DFT results

Fe$_{6}$TlSn (#123), no spin
functional: PBEsol
calculated bandgap: 0.00 eV

PbBi2Te2Se2 (P2/m), +1.5% uniaxial strain along [100]
functional: r2SCAN+rVV10
reciprocal of the direction-averaged inverse hole effective mass: 0.219 m_e
strain energy: 1.109 meV per atom
uniaxial stress (tension positive): 0.767 GPa

β1-Cu3Al (Fm-3m), -0.5% uniaxial strain along [111]
functional: MS1
N(E) within ~0.2 eV of E$_{F}$: 0.258 states/eV per atom
⟨v$_{F}$⟩: 12.05 10⁵ m/s
strain energy: 0.597 meV per atom
uniaxial stress (tension positive): -1.456 GPa

Ba2Ag3Se2Te2 (I4/mmm)
functional: PBEsol
N(E) within ~0.2 eV of E$_{F}$: 0.138 states/eV per atom

PbMg2Se2Te (P3m1)
functional: SCAN
formation enthalpy: -0.97 eV per atom

C$_{8}$H$_{6}$O$_{2}$ (#14)
functional: HSE06+D3(BJ)
formation enthalpy: -0.13 eV per atom

CuLi$_{8}$ (#139)
functional: PET-OMat-S (machine-learned potential)
c$_{44}$: 11.72 GPa
Poisson's ratio (Voigt–Reuss–Hill average): 0.313
longitudinal sound velocity v$_{l}$ (polycrystalline): 4.676 km s⁻¹
speed of sound (shear waves, polycrystal): 2.439 km s⁻¹
θ$_{D}$ from the mean sound velocity: 312.9 K

MnFe$_{2}$Pt$_{2}$Ni$_{5}$ (#99)
functional: WC
N(E) within ~0.2 eV of E$_{F}$: 1.303 states/eV per atom
degree of spin polarisation around E$_{F}$: -32.41 %
max. atomic spin moment m$_{s}$: 3.054 μB

ZrTa$_{3}$Pt$_{2}$Ge$_{4}$ (#8), +0.5% uniaxial strain along [001]
functional: r2SCAN
N(E) within ~0.2 eV of E$_{F}$: 0.344 states/eV per atom
strain energy: 0.133 meV per atom
uniaxial stress (tension positive): 0.635 GPa

BaSrPb$_{2}$S$_{4}$ (#10), on the lattice of BaSrPb2Se4
functional: RS-DDH
calculated bandgap: 2.52 eV

Cs$_{2}$LiYI$_{6}$ (#225)
functional: HSE06
remark: doubtful
reciprocal of the direction-averaged inverse hole effective mass: 0.901 m_e

Mn$_{3}$PdNi$_{4}$ (#25)
functional: PBEsol
remark: not the ground state; doubtful
mass per unit volume: 9.217 g/cm^3
mean nearest-neighbour (NN) spacing: 2.474 Å
unit-cell edge length a: 2.571 Å
b lattice parameter: 3.436 Å
lattice parameter c: 10.32 Å
⟨d⟩ from the Mn site to its 12 NNs: 2.531 Å

AsCl$_{3}$ (#148), at 4 GPa
functional: GW (G0W0 from PBE)
calculated bandgap: 5.13 eV

KSc2NbO6 (C2/m)
functional: PBEsol
remark: doubtful
reciprocal of the direction-averaged inverse hole effective mass: 2.358 m_e

FeAu$_{5}$ (#65)
functional: PBEsol
remark: not the ground state
atomic volume: 16.3 Å3/atom

La3GeS2 (C2/c)
functional: HSE06
remark: doubtful: it includes the strain energy of another functional's geometry
configurational energy (Immm ordering taken as zero): -1.485 meV per atom